Calculated properties

According to GGA-PBE, monoclinic CsYAl₈ [#12] has a DOS within ~0.2 eV of E_F of 0.247 states/eV per atom.
At the rev-vdW-DF2 level, γ-TiCu [#129] (pressure: 6 GPa) shows a DOS within ~0.2 eV of E_F of 0.593 states/eV per atom and an average v_F of 3.870 10⁵ m/s.
According to MS2, tetragonal YPt₂Sb₂ [#139] has a DOS within ~0.2 eV of E_F of 0.350 states/eV per atom.
According to revPBE, half-Heusler ErPtBi has a DOS within ~0.2 eV of E_F of 5.903 states/eV per atom, an average v_F of 0.399 10⁵ m/s, a spin polarization ratio near the Fermi energy of -94.06 % and a highest spin moment of any atom of 2.544 μB.
According to r²SCAN, tetragonal LaCo₂As₂ [#139] has a DOS within ~0.2 eV of E_F of 0.471 states/eV per atom, a spin polarization ratio near the Fermi energy of 1.02 % and a highest spin moment of any atom of 0.977 μB.
At the TPSS level, Ti2Cd [I4/mmm] shows a DOS within ~0.2 eV of E_F of 0.694 states/eV per atom and an average v_F of 2.788 10⁵ m/s.
According to r²SCAN, a sheet of GaNbTe2Se2 has a DOS within ~0.2 eV of E_F of 0.384 states/eV per atom.
At the WC level, orthorhombic IrPtSi₂ [#31] shows a DOS within ~0.2 eV of E_F of 0.133 states/eV per atom.
According to DFT-LDA, orthorhombic SnMoO₄ [#65] has a DOS within ~0.2 eV of E_F of 0.391 states/eV per atom, a spin polarization ratio near the Fermi energy of 63.38 % and a highest spin moment of any atom of 1.720 μB.
At the revPBE level, orthorhombic HfNbSi₂ [#26] shows a DOS within ~0.2 eV of E_F of 0.466 states/eV per atom.
According to r²SCAN, orthorhombic Co₂Ni₃Al₅ [#65] has a DOS within ~0.2 eV of E_F of 0.423 states/eV per atom.
At the r²SCAN level, cubic IrAl [#221] (cell parameters taken from NiAl) shows a DOS within ~0.2 eV of E_F of 0.162 states/eV per atom and an average v_F of 5.885 10⁵ m/s.
According to PBE+D3(BJ), SnMoS3Se [P3m1] has a DOS within ~0.2 eV of E_F of 0.290 states/eV per atom.
According to GGA-PBE, monoclinic ZrSnS₂Se₂ [#8] ((100) biaxial strain, ε = +2.4%) has a DOS within ~0.2 eV of E_F of 0.168 states/eV per atom.
At the GGA-PBE level, tetragonal Nb₄N₅ [#87] ((100) biaxial strain, ε = -4.5%) shows a DOS within ~0.2 eV of E_F of 0.239 states/eV per atom, an energy relative to the unstrained structure of 105.7 meV atom⁻¹ and an average in-plane stress (tensile positive) of -35.14 GPa.
At the SCAN level, rhombohedral ZrTiN₂ [#166] shows a DOS within ~0.2 eV of E_F of 0.376 states/eV per atom.
At the MS2 level, hexagonal MnAuP [#189] shows a DOS within ~0.2 eV of E_F of 0.592 states/eV per atom, a spin polarization ratio near the Fermi energy of -25.84 % and a highest spin moment of any atom of 3.994 μB.
According to r2SCAN+rVV10, an ultrathin sheet of MoSeTe (remark: doubtful) has a DOS within ~0.2 eV of E_F of 0.165 states/eV per atom.
According to GGA-PBE, anti-rutile Ti₂N has a DOS within ~0.2 eV of E_F of 0.493 states/eV per atom.
According to vdW-DF-cx, tetragonal TaVSe₅ [#107] (pressure: 2 GPa) has a DOS within ~0.2 eV of E_F of 0.641 states/eV per atom.
According to GGA-PBE, trigonal PbSi₅ [#156] has a DOS within ~0.2 eV of E_F of 0.150 states/eV per atom, an isotropic shear modulus μ (Hill approximation) of 37.65 GPa, a Hill-averaged Young's modulus of 94.92 GPa, a C11 of 117.0 GPa, a C12 of 43.44 GPa and a C13 of 34.40 GPa.
According to LDA (VWN)+SOC, hexagonal AuSn [#194] (cell parameters taken from PtSn) has a DOS within ~0.2 eV of E_F of 0.306 states/eV per atom and an average v_F of 10.73 10⁵ m/s.
According to rev-vdW-DF2, monoclinic CrVTe₄ [#10] (shear strain of +3.6% between the [010] and [001] directions) has a DOS within ~0.2 eV of E_F of 0.732 states/eV per atom, a spin polarization ratio near the Fermi energy of 67.54 %, a highest spin moment of any atom of 2.678 μB, an energy relative to the unstrained structure of 2.582 meV atom⁻¹ and a τ_shear of 0.872 GPa.
According to RPBE, RuNiBi2 [P-3m1] has a DOS within ~0.2 eV of E_F of 0.703 states/eV per atom and an average v_F of 4.975 10⁵ m/s.